Calculated properties

NaTbSi<sub>2</sub>O<sub>6</sub> (P-1, No. 2) by r2SCAN → shear modulus G 46 GPa, elastic modulus 115 GPa
C<sub>4</sub>P<sub>2</sub>F<sub>12</sub> (P2<sub>1</sub>/c, No. 14) by r2SCAN+rVV10 → shear modulus G 6 GPa, elastic modulus 15 GPa